DFT results

monoclinic K3TiOF5 (Cm, monoclinic) | r2SCAN | nearest neighbours (Ti–O): 1.70 Å | nearest neighbours (Ti–F): 1.93 Å | nearest neighbours (K–F): 2.54 Å
cubic AgSeF6 (Fm-3m, cubic) | r2SCAN | nearest neighbours (Se–F): 1.86 Å | nearest neighbours (Ag–F): 2.28 Å
Ir2CrSi (I4/mmm) | r2SCAN | nearest neighbours (Ir–Cr): 2.62 Å | nearest neighbours (Ir–Si): 2.62 Å
CsDyCdSe3 (Cmcm) | r2SCAN+rVV10 | nearest neighbours (Cd–Se): 2.59 Å | nearest neighbours (Dy–Se): 2.90 Å | nearest neighbours (Cs–Se): 3.60 Å
cubic Fr3CrH6 (Fm-3m, cubic) | r2SCAN | nearest neighbours (Cr–H): 1.75 Å | nearest neighbours (Fr–H): 2.95 Å
orthorhombic Mg2Pt4B (Cmmm, orthorhombic) | r2SCAN | nearest neighbours (Pt–B): 2.08 Å | nearest neighbours (Mg–Pt): 2.81 Å
clinopyroxene SrCoGe2O6 | r2SCAN+U | nearest neighbours (Ge–O): 1.72 Å | nearest neighbours (Co–O): 2.10 Å | nearest neighbours (Sr–O): 2.49 Å
orthorhombic Ca3Pt3Tl2Pb (Amm2, orthorhombic) | r2SCAN | nearest neighbours (Pt–Pb): 2.84 Å | nearest neighbours (Pt–Tl): 2.87 Å | nearest neighbours (Ca–Pt): 3.08 Å
orthorhombic In3Ga4Sn (Pmmn, orthorhombic) | r2SCAN | nearest neighbours (Ga–Ga): 2.57 Å | nearest neighbours (In–Ga): 2.90 Å | nearest neighbours (Ga–Sn): 2.96 Å
monoclinic CsLuFeSe3 (P2_1/m, monoclinic) | r2SCAN+rVV10 | nearest neighbours (Fe–Se): 2.42 Å | nearest neighbours (Lu–Se): 2.75 Å | nearest neighbours (Cs–Se): 3.55 Å
orthorhombic Y2CoSi (Amm2, orthorhombic) | r2SCAN | nearest neighbours (Co–Si): 2.46 Å | nearest neighbours (Y–Co): 2.94 Å | nearest neighbours (Y–Si): 2.95 Å
trigonal La3In2Al (P-3m1, trigonal) | r2SCAN | nearest neighbours (La–In): 3.33 Å | nearest neighbours (La–Al): 3.35 Å